Simulation summary

1. TeO2 (Fm-3m): r²SCAN+D4 density 7.04 g/cm³; vs observed: TeO2 (paratellurite, P41212): density = 5.99 g/cm³ (298 K)
2. ScIrS3 (C2/m): r²SCAN+rVV10 density 5.88 g/cm³, cohesive energy 5.50 eV/atom
3. BaLaO2 (P-3m1): r²SCAN density 5.75 g/cm³, cohesive energy 5.88 eV/atom, states at Fermi level 0.139 per eV per atom
4. AuSbF2 (P-1): r²SCAN+rVV10 density 8.49 g/cm³, energy above competing phases 43 meV/atom, cohesive energy 3.73 eV/atom, states at Fermi level 0.11 per eV per atom
5. Co2InAlO6 (P21/c): r²SCAN+U density 6.29 g/cm³, energy above competing phases 69 meV/atom
6. SrCoSi (P4/nmm): PBEsol density 4.42 g/cm³, energy above competing phases -30 meV/atom, states at Fermi level 0.53 per eV per atom
7. YNiNbO5 (Imm2): r²SCAN+U density 4.53 g/cm³, energy above competing phases 332 meV/atom
8. ScGaTiO5 (P212121), no spin: r²SCAN+U density 4.49 g/cm³
9. Mg3TaO5 (P1): r²SCAN density 5.98 g/cm³, energy above competing phases 53 meV/atom, cohesive energy 5.97 eV/atom
10. V5Mn2Zn3 (Pmmm): r²SCAN density 6.78 g/cm³, energy above competing phases 38 meV/atom, cohesive energy 3.53 eV/atom, states at Fermi level 0.63 per eV per atom
11. DyTiGe3 (P63/mmc): r²SCAN density 7.42 g/cm³, energy above competing phases 37 meV/atom, states at Fermi level 0.24 per eV per atom
12. Y2PtO5 (Pnma): r²SCAN density 6.88 g/cm³, energy above competing phases 226 meV/atom, cohesive energy 6.04 eV/atom
13. Cu3WSe5 (Cm): r²SCAN+rVV10 density 6.97 g/cm³, energy above competing phases 52 meV/atom, cohesive energy 4.09 eV/atom, states at Fermi level 0.58 per eV per atom
14. Sb3Te7 (C2/m): r²SCAN+rVV10 density 6.42 g/cm³, energy above competing phases 51 meV/atom, cohesive energy 2.64 eV/atom, states at Fermi level 0.08 per eV per atom
15. Sn4GeS10 (R-3m): r²SCAN+rVV10 density 3.28 g/cm³, energy above competing phases 135 meV/atom, cohesive energy 3.61 eV/atom
16. Li3Ni2RuO6 (Fddd): r²SCAN+U density 5.15 g/cm³, energy above competing phases -3 meV/atom